α-cristobalite SiO2(101) surface with 4.9 NH2 groups per nm², Mo(CO)6 adsorbed, 1.63 nm² cell
functional: r2SCAN+rVV10
remark: not checked against measurements; the slab has a lower form; the surface is metastable, as it has a lower form
molecular adsorption energy (negative if bound): -0.52 eV

clean Ru(10-10) surface, reaction [C5H14NSi]* + HfCl4 → Cl* + [C5H14NSi]HfCl3* at a full inhibitor layer of (dimethylamino)trimethylsilane (bound by SiMe3(NMe2) → SiC5H14N* + ½ H2; 2.2 per nm²), 0.92 nm² cell
functional: r2SCAN+rVV10
remark: not checked against measurements; from a constrained structure, not a true saddle; its electronic state is in doubt; r2SCAN+rVV10's magnetism here may be an artefact
ΔETS (vs. separated reactants): -0.46 eV
activation energy Ea referenced to the adsorbed state: 0.48 eV

TiN(100) (clean surface), reaction C2H5S2* → C2H4S + S* + H* at a full inhibitor layer of 1,2-ethanedithiol (bound by ethanedithiol → C2H5S2* + ½ H2; 3.4 per nm²), 1.78 nm² cell
functional: optB88-vdW//r2SCAN+rVV10
remark: r2SCAN+rVV10 missed its lab check on layers' densities and losses
energy barrier: 2.28 eV
energy of reaction to the adsorbed products: 1.56 eV
reaction energy with products at infinite separation: 2.60 eV
gaseous product desorption energy: 1.04 eV

amorphous HfO2 with 6.7×10¹⁴ OH/cm², reaction [C5H7O2]* + HfCl4 → Cl* + [C5H7O2]HfCl3* at a full inhibitor layer of acetylacetone (enol) (bound by Hacac + OH* → C5H7O2* + H2O; 3.3 per nm²), 1.19 nm² cell, gas at 10 Pa
functional: transition-state theory on optB88-vdW//r2SCAN+rVV10
remark: not checked against measurements; from a constrained structure, not a true saddle; one patch of a glass that a learned potential made; the top may be a constrained point on the way into the layer; with estimated vibrations
log10 of the forward turnover frequency in s⁻¹ at 250 °C, neglecting the reverse reaction: 3.9

bare Mo(110) versus amorphous HfO2 with 6.7 F per nm², initial uptake of MoCl5 with no inhibitor, precursor at 10 Pa
functional: transition-state theory on rev-vdW-DF2//r2SCAN+rVV10 (no better than guessing on published processes)
remark: this method missed its lab check on sticking probabilities; first steps on ideal surfaces, not a film's selectivity; one patch of a glass that a learned potential made; the limits are for a further step that takes 1 s or no time; the slab has a lower form; this approach missed its lab check on selectivity; uptake on Mo(110) may be too high; uptake on fluorinated HfO2 may be too low
lower bound of the common logarithm of the ratio of the uptake rate on Mo(110) to that on fluorinated HfO2 at 250 °C: 0.0
lower bound of the common logarithm of the ratio of the uptake rate on Mo(110) to that on fluorinated HfO2 at 400 °C: 0.0
lower bound of the common logarithm of the ratio of the uptake rate on Mo(110) to that on fluorinated HfO2 at 550 °C: 0.0
log10 uptake-rate ratio Mo(110) / fluorinated HfO2, upper limit, at 250 °C: 2.1
log10 uptake-rate ratio Mo(110) / fluorinated HfO2, upper limit, at 400 °C: 5.5
log10 uptake-rate ratio Mo(110) / fluorinated HfO2, upper limit, at 550 °C: 7.6

bare Cu(111), reaction [C2H3O2]* + Ru(PhEt)(Et-chd) → [C2H3O2]Ru(PhEt)* + Et-chd (Ru(PhEt)(Et-chd) = (1-ethyl-1,4-cyclohexadiene)(ethylbenzene)ruthenium) at a full inhibitor layer of acetic acid (bound by AcOH → C2H3O2* + ½ H2; 6.7 per nm²), 1.48 nm² cell
functional: rev-vdW-DF2//r2SCAN+rVV10
remark: not checked against measurements
ΔE_rxn (separated reactants → separated products): 1.64 eV

bare W(110), (cyclopentadienyl)tris(dimethylamido)hafnium adsorbed on a full inhibitor layer of ethanethiol (bound by EtSH → C2H5S* + ½ H2; 6.1 per nm²), 1.48 nm² cell, gas at 10 Pa
functional: transition-state theory on rev-vdW-DF2//r2SCAN+rVV10
remark: not checked against measurements; with estimated vibrations
log10 θ_mol,eq (fractional, non-reactive) at 250 °C: -11.6

amorphous Ta2O5 with 4.7 OH per nm², carrying the product of O-H* + Ru(EtCp)(NC4H4) → O-Ru(EtCp)* + pyrrole, H2 adsorbed, 1.27 nm² cell, gas at 10 Pa
functional: transition-state theory on r2SCAN+rVV10
remark: not checked against measurements; one patch of a glass that a learned potential made; the slab has a lower form
log10 θ_mol,eq (fractional, non-reactive) at 250 °C: -7.2